bismuth tungsten oxide BiWO₂ in P2/c, monoclinic by r2SCAN meta-GGA => volume 16 Å³/atom
CdAsP in P4₁2₁2, tetragonal by HSE06 hybrid DFT => volume 26 Å³/atom
Cs₂SnGeTe₄ in P2₁/c, monoclinic by r2SCAN+rVV10 => volume 40 Å³/atom
Pt₆AsTe₃ in R3m, rhombohedral by r2SCAN meta-GGA => volume 21 Å³/atom
Heusler ScPd2Al in Fm-3m by r2SCAN meta-GGA => volume 16 Å³/atom
MgHfIr₂ intermetallic in Fm-3m, cubic by r2SCAN meta-GGA => volume 16 Å³/atom
Sc₂CO in R-3m, rhombohedral by r2SCAN meta-GGA => volume 12 Å³/atom
CeTa3S6 in P-62m by r2SCAN meta-GGA => volume 21 Å³/atom
Ba3C in P63/mcm by r2SCAN+D3 => volume 47 Å³/atom
lithium tantalum oxide LiTaO₂ in P6₃/mmc, hexagonal by HSE06 hybrid DFT => volume 9 Å³/atom
titanium vanadium oxide TiV₂O₇ in C2, monoclinic by r2SCAN+U => volume 14 Å³/atom
barium tungsten carbide BaWC₂ in Pnma, orthorhombic by r2SCAN meta-GGA => volume 20 Å³/atom